Simulation summary

PdNi3B2 in #42, -2% strain applied along the [100] axis by MACE-MPA-0 (machine-learned potential) → strain energy per atom 2.853 meV/atom, longitudinal stress in uniaxial tension (+) or compression (−) -4.636 GPa
ferberite (FeWO4), (001)-plane biaxial strain: +2.25% by MVS → magnetic moment 0.7 μB per atom
Zr2PtS6 in #12, P = 6 GPa by HSE06+D3(BJ) → calculated direct gap E_g,dir 1.120 eV, hole effective mass (harmonic mean over directions) 0.370 m_0
Sr2Al3GaSe8 in Pm by N12 → average volume per atom 26 Å3/atom
Zr3GeO8 in #121, [001], [110] shear strain component = +3.6% by HSE06 → calculated direct gap E_g,dir 5.982 eV, strain energy per atom 1.204 meV/atom, shear component of the stress tensor 1.024 GPa
U3Si in #221 by PBEsol+SOC (remark: doubtful: it includes the strain energy of another functional's geometry) → ΔE_f -0.2 eV/atom [experiment: U3Si (I4/mcm): formation enthalpy -22 kcal/mol (298 K)]
Ir2HgGa in #131 by MS-B86bl (remark: doubtful) → reflectivity R(λ = 589 nm) 51.66 %, refractive index n (λ = 589 nm) 3.217, extinction coefficient k at 589 nm 2.972, refractive index n (λ = 193 nm) 2.383
RbKCl2F12 in #148, (11-20)-plane biaxial strain: +2% by HSE06 → c 15.10 Å, density 2.743 g/cm3, average nearest-neighbor distance 1.921 Å, minimum distance from F to its nearest neighbors 1.762 Å, maximum first-shell F–neighbour separation r_max 1.783 Å